First-principles data

Within r²SCAN+rVV10, amorphous Hf₀.₄Si₀.₃₄Al₀.₂₆O₀.₇₄₈N₀.₇₄₈ (remark: a learned potential made the glass; this method failed its lab check; its conductivities tend to be low) is found to have a vibrational thermal conductivity at 600 K in the Allen–Feldman model of 0.953 W/mK.

amorphous 52.3ZnO-34.1SiO₂-13.6Ga₂O₃ (mol%) was studied in r²SCAN+rVV10 (remark: a learned potential made the glass; this method failed its lab check; its conductivities tend to be low), where its vibrational thermal conductivity at 600 K in the Allen–Feldman model equals 0.786 W/mK.

Within r²SCAN+rVV10, amorphous Zr44La22Al20Hf14 oxide (remark: a learned potential made the glass; this method failed its lab check; its conductivities tend to be low) is found to have a vibrational thermal conductivity at 600 K in the Allen–Feldman model of 1.01 W/mK.

Within r²SCAN+rVV10, amorphous Si₀.₆₂Al₀.₃₈O₀.₇₂₄N₀.₇₂₄ (remark: a learned potential made the glass; this method failed its lab check; its conductivities tend to be low) is found to have a vibrational thermal conductivity at 600 K in the Allen–Feldman model of 1.61 W/mK.

Within r²SCAN+rVV10, amorphous Si26As14Te48S12 (remark: a learned potential made the glass; this method failed its lab check; its conductivities tend to be low) is found to have a vibrational thermal conductivity at 600 K in the Allen–Feldman model of 0.111 W/mK.

Within r²SCAN+rVV10, amorphous Ge₂₅As₁₅Te₆₀ (remark: a learned potential made the glass; this method failed its lab check; its conductivities tend to be low) is found to have a vibrational thermal conductivity at 100 K in the Allen–Feldman model of 0.123 W/mK, a vibrational thermal conductivity at 150 K in the Allen–Feldman model of 0.128 W/mK, a vibrational thermal conductivity at 200 K in the Allen–Feldman model of 0.129 W/mK, a vibrational thermal conductivity at 250 K in the Allen–Feldman model of 0.130 W/mK, a vibrational thermal conductivity at 400 K in the Allen–Feldman model of 0.131 W/mK and a vibrational thermal conductivity at 500 K in the Allen–Feldman model of 0.131 W/mK.

amorphous Si₆₅N₃₅ (2.403 g/cc) was studied in r²SCAN+rVV10 (remark: a learned potential made the glass; this method failed its lab check; its conductivities tend to be low), where its vibrational thermal conductivity at 600 K in the Allen–Feldman model equals 0.966 W/mK.

Within r²SCAN+rVV10, amorphous Ge₃₇In₂₀Se₄₃ (remark: a learned potential made the glass; this method failed its lab check; its conductivities tend to be low) is found to have a vibrational thermal conductivity at 100 K in the Allen–Feldman model of 0.198 W/mK, a vibrational thermal conductivity at 150 K in the Allen–Feldman model of 0.213 W/mK, a vibrational thermal conductivity at 200 K in the Allen–Feldman model of 0.220 W/mK, a vibrational thermal conductivity at 250 K in the Allen–Feldman model of 0.223 W/mK, a vibrational thermal conductivity at 400 K in the Allen–Feldman model of 0.226 W/mK and a vibrational thermal conductivity at 500 K in the Allen–Feldman model of 0.227 W/mK.